Computed values

[r²SCAN] Ba2PdZn3Sn4 (P-4m2): absorptive part ε2 of the interband dielectric function averaged from 800 to 2500 nm = 31
[r²SCAN] Ag3Mg2RuO6 (C2/m): convex hull distance ΔE_hull = 24 meV atom⁻¹, cohesive energy = 4.30 eV/atom, ρ_calc = 6.74 g/cm3
[r²SCAN] Ag3Au2Zn (Cmmm): modulus of rigidity (G) = 26.9 GPa, Young's modulus = 75.1 GPa, transverse contraction ratio = 0.40, ρ_calc = 12.9 g/cm3, bulk modulus = 120 GPa, AU = 1.9
[r²SCAN] MgNiAl9 intermetallic (P63/mmc): interband ε2 at 0.5 eV = 127, interband ε2 at 0.75 eV = 97, interband ε2 at 1 eV = 75, interband ε2 at 1.25 eV = 61, interband ε2 at 1.5 eV = 42, interband ε2 at 2 eV = 37
[r2SCAN+rVV10] francium ruthenium chloride Fr2RuCl6 (Fm-3m): Ru local moment = 1.35 μ_B, Cl local moment = 0.05 μ_B
[r²SCAN] GaV4Te4Se4 (F-43m): VBM offset between the two spin channels = 0.59 eV, fully spin-polarised energy range at the bottom of the conduction band = 0.10 eV
[r²SCAN] BaSrAg3 intermetallic (Cmcm): absorption cross section per unit volume of a small sphere in water from 400 to 700 nm = 40 μm²/μm³, absorption cross section per unit volume of a small sphere in water from 700 to 1350 nm = 7.1 μm²/μm³
[r2SCAN+rVV10] K(NH3)2I (C2/c): number of electrons in occupied 5p states per I atom = 5.7, occupied I 5p band center relative to the valence band maximum = -0.43 eV
[r²SCAN] tantalum cobalt nitride Ta3CoN (P-1): single-crystal elastic constant C11 = 361 GPa, single-crystal elastic constant C12 = 192 GPa, single-crystal elastic constant C13 = 175 GPa, single-crystal elastic constant C22 = 428 GPa, single-crystal elastic constant C23 = 174 GPa, single-crystal elastic constant C33 = 460 GPa
[r²SCAN] CoPdPt4 intermetallic (P4/mmm): single-crystal elastic constant C11 = 432 GPa, single-crystal elastic constant C12 = 126 GPa, single-crystal elastic constant C13 = 188 GPa, single-crystal elastic constant C33 = 320 GPa, single-crystal elastic constant C44 = 86.0 GPa, single-crystal elastic constant C66 = 47.0 GPa
[r²SCAN] zirconium tantalum carbide ZrTaC (C2/m): closest Ta–C contact distance = 2.16 Å, closest Zr–C contact distance = 2.31 Å
[r2SCAN+rVV10] C8H4F6N4Zn (P64): CBM effective mass = 13.00 m₀
[r²SCAN] BaGdCuO2(BO3) (P4bm): separation of the two highest valence bands in the VBM spin channel = 0.98 eV
[HSE] iron tungsten nitride FeWN2 (P63/mmc): calculated Eg^dir = 1.53 eV
[r2SCAN+rVV10] Tl3Pr2PmS6 (C2/m): closest Pm–S contact distance = 2.83 Å, closest Pr–S contact distance = 2.87 Å, closest Tl–S contact distance = 3.22 Å
[r²SCAN] Mg2BiN (R-3m): Bi NQCC (absolute value) = 1149 MHz, highest nuclear quadrupole resonance frequency of bismuth = 192 MHz, principal EFG component Vzz at the N site = 1.69 ×10²¹ V/m², asymmetry parameter η of the N EFG tensor = 0.00, N NQCC (absolute value) = 0.838 MHz, highest nuclear quadrupole resonance frequency of nitrogen = 0.628 MHz